Calculated properties

Task: estimate the r2SCAN molecular dynamics result for one impact of a neutral 25 eV Ar atom on initially bare TiN(100), after 5.6 exchanges per nm² of N for O (incidence angle 0° from the normal, aimed 0.1 Å from the highest Ti, line passing an Ti (0.2 Å below the top) at 0.10 Å and an N (at the top) at 1.94 Å, 0 K) (remark: one trajectory, not a mean).
Answer: Ar projectile depth at deepest penetration (from the topmost host atom, positive downward) -1.07 angstrom, smallest projectile–N internuclear distance during the collision 2.30 angstrom, smallest projectile–O internuclear distance during the collision 2.43 angstrom, smallest projectile–Ti internuclear distance during the collision 1.52 angstrom, largest kinetic energy acquired by a recoiling Ti atom of the target 13.98 eV and largest kinetic energy acquired by a recoiling N atom of the target 2.96 eV